Computed values

| compound | space group | system | method | calculated E<sub>gap</sub> [eV] | lab value |
|---|---|---|---|---|---|
| Ni<sub>6</sub>GaGe | #123 | SL with (m, n) = (1, 1) | r2SCAN+rVV10 | 0.00 | - |
| Fe<sub>2</sub>Co<sub>2</sub>NiPt | #99 | SL with (m, n) = (1, 1) | GGA-PBEsol | 0.00 | - |
| CsSnBrI2 perovskite | P4/mmm | - | HSE06 hybrid DFT | 0.68 | CsSnBrI2 (phase not stated): optical gap 1.37 eV (Tauc plot) |
| Ga<sub>2</sub>TeSe | - | freestanding sheet, 2L, θ = 180°, Te-over-hollow registry | DFT-LDA | 0.85 | - |